DFT results

CCl3F3Si (C2/m) by vdW-DF-C09 → electron effective mass m* 2.30 m_0
Pb5Se2I6 (C2/m) by SCAN → electron effective mass m* 0.46 m_0
MoCs3O3H3 (R3, rhombohedral), +1% uniaxial strain along [1-100] by WC → electron effective mass m* 1.05 m_0
Cu2HgSiTe4 (Pmn21) by DFT-r2SCAN → electron effective mass m* 0.07 m_0
ZnPtF6 (P-31c) by DFT-PBEsol → electron effective mass m* 1.57 m_0
ordered Sr0.5Ca0.5O (P-3m1, trigonal) by DFT-r2SCAN → electron effective mass m* 0.76 m_0
ScNa2H5 (P4/mmm, tetragonal) by DFT-PBEsol → electron effective mass m* 0.89 m_0
TlNbO4 (P2/c) by DFT-PBEsol → electron effective mass m* 0.88 m_0
C28H14O6 (P21/c, monoclinic), at 8 GPa by SCC-DFTB+LJ (tight binding) (remark: doubtful) → electron effective mass m* 6.43 m_0
NiBaO2 (Cmcm, orthorhombic), +2.4% biaxial strain in the (100) plane by DFT-PBEsol → electron effective mass m* 1.33 m_0
SnGa2MgO6 (R3, rhombohedral) by rSCAN → electron effective mass m* 0.27 m_0
Au3NO3Se (R3c, rhombohedral) by vdW-DF-cx → electron effective mass m* 0.74 m_0